Calculated properties

| compound | space group | method | plasma frequency [eV] | rms Fermi velocity [×10⁵ m/s] | resistivity times mean free path [×10⁻¹⁶ Ω m²] | lowest plasma frequency [eV] | highest plasma frequency [eV] | resistivity times mean free path along best axis [×10⁻¹⁶ Ω m²] |
|---|---|---|---|---|---|---|---|---|
| FeCo5Ge3 | P63/mcm | DFT-r2SCAN | 2.36 | 2.26 | 22.9 | 2.07 | 2.85 | 14.7 |
| BaPdZn2 | R-3m | DFT-r2SCAN | 4.77 | 6.34 | 15.4 | 2.64 | 5.54 | 12.1 |
| La2Si3Zn5 | P4mm, no. 99 | DFT-r2SCAN | 2.93 | 5.58 | 34.1 | 2.45 | 3.14 | 30.7 |
| Au4CuSi | P4/mmm, no. 123 | DFT-r2SCAN | 7.42 | 10.2 | 9.49 | 6.81 | 7.71 | 8.94 |
| Al3Ir2NiSc2Ti | Amm2, no. 38 | DFT-r2SCAN | 2.86 | 3.13 | 21.0 | 2.53 | 3.41 | 17.1 |
| CoCr3Ta2 | R-3m, no. 166 | DFT-r2SCAN | 3.98 | 3.40 | 11.1 | 3.89 | 4.02 | 11.0 |
| NiPdRhTi | Pmmm, no. 47 | DFT-r2SCAN | 4.00 | 4.22 | 14.3 | 3.57 | 4.34 | 12.2 |
| AgBaBi2In | I-4m2, no. 119 | r2SCAN+rVV10 | 1.48 | 5.69 | 138 | 1.13 | 2.00 | 84.7 |
| AgIrLa2Zn | P21/m, no. 11 | DFT-r2SCAN | 2.81 | 3.60 | 24.1 | 2.20 | 3.22 | 19.8 |
| CaPtSi3Y | Imm2, no. 44 | DFT-r2SCAN | 3.62 | 4.38 | 18.8 | 3.49 | 3.83 | 14.4 |
| Au3CaGe | P4/nmm, no. 129 | DFT-r2SCAN | 4.87 | 6.72 | 15.1 | 4.70 | 5.18 | 12.6 |
| Ni2In-type FeGeNi | - | DFT-r2SCAN | 2.48 | 2.49 | 21.6 | 2.15 | 3.04 | 15.6 |